Simulation summary

When PtPdS4Cl4 in P-1, No. 2 is calculated with rVV10, the bulk modulus is 37 GPa.
We ran DFT-PBEsol on TaNbMoPd in F-43m and found that its bulk modulus is 226 GPa.
When W2MoH3 in Cmcm, No. 63 is calculated with MACE-MPA-0 (machine-learned potential), the bulk modulus is 325 GPa.
When SnMg2GeAs3P in P1, No. 1 is calculated with DFT-PBEsol, the bulk modulus is 56 GPa.
We ran PET-OMat-S (machine-learned potential) on InSnBi in F-43m and found that its bulk modulus is 41 GPa.
When Ga2CuPt in I-4m2, No. 119 is calculated with DFT-HSE06, the bulk modulus is 147 GPa.
When Ga2Cu4ZrSc in P-6m2, No. 187 is calculated with DFT-PBEsol, the bulk modulus is 128 GPa.
When BiCo in P6_3/mmc, No. 194 is calculated with PET-OMAD-S (machine-learned potential), the bulk modulus is 115 GPa.
When MoTa4 in R-3m, No. 166 is calculated with SevenNet-l3i5 (machine-learned potential), the bulk modulus is 209 GPa.
When Zn2PtBaSi in I4mm, No. 107 is calculated with PET-OMat-S (machine-learned potential), the bulk modulus is 68 GPa.
We ran DFT-PBEsol on AgLuFr2Br6 in Fm-3m, No. 225 and found that its bulk modulus is 27 GPa.
We ran DFT-PBEsol on Zr4Al in I4/m and found that its bulk modulus is 101 GPa.
When Pb2CaCl6 in C2/m, No. 12 is calculated with rVV10, the bulk modulus is 23 GPa.
We ran DFT-r2SCAN on PdIr in P-6m2, No. 187 and found that its bulk modulus is 277 GPa.
We ran DFT-PBEsol on Sn3In3Ni2Sr2 in C2, No. 5 and found that its bulk modulus is 62 GPa.
We ran PET-OMat-S (machine-learned potential) on PdTiSi2 in Pmn2_1, No. 31 and found that its bulk modulus is 147 GPa.
When Ag2CaSe2 in P-3m1, No. 164 is calculated with PET-OMAD-S (machine-learned potential), the bulk modulus is 57 GPa.
We ran PET-OMat-S (machine-learned potential) on Pd3Ti2ZrSi3 in P3m1, No. 156 and found that its bulk modulus is 142 GPa.
When GePtO4 in Cmmm is calculated with MACE-MPA-0 (machine-learned potential), the bulk modulus is 177 GPa.
We ran DFT-HSE06 on InScS2 in R-3m, No. 166 and found that its bulk modulus is 52 GPa.
When Ga3SeP2 in Immm, No. 71 is calculated with PET-OMat-S (machine-learned potential), the bulk modulus is 74 GPa.
When Al4NP3 in R3m, No. 160 is calculated with GFN1-xTB (tight binding), the bulk modulus is 73 GPa.
When AuRu in P4/nmm, No. 129 is calculated with DFT-PBEsol, the bulk modulus is 222 GPa.
When TiV2O4 in Imma is calculated with DFT-PBEsol, the bulk modulus is 192 GPa.
When KCsBr2 in R-3m, No. 166 is calculated with HSE12, the bulk modulus is 12 GPa.
When BaLuTe2 in R-3m is calculated with DFT-PBEsol, the bulk modulus is 49 GPa.
We ran PET-MAD-S 1.6 (machine-learned potential) on K2TeBr4I2 in I4/m, No. 87 and found that its bulk modulus is 12 GPa.
When ZrIrAgAl in F-43m is calculated with DFT-r2SCAN, the bulk modulus is 171 GPa.
We ran MACE-MPA-0 (machine-learned potential) on InZn2LiSe4 in I-42m, No. 121 and found that its bulk modulus is 43 GPa.
We ran PET-OMat-S (machine-learned potential) on In3Lu6PN2 in C2/m, No. 12 and found that its bulk modulus is 77 GPa.
We ran SevenNet-l3i5 (machine-learned potential) on GaIn2K3O6 in C2/m, No. 12 and found that its bulk modulus is 86 GPa.
When Zn3HgS2Se2 in Cmm2, No. 35 is calculated with DFT-PBEsol, the bulk modulus is 67 GPa.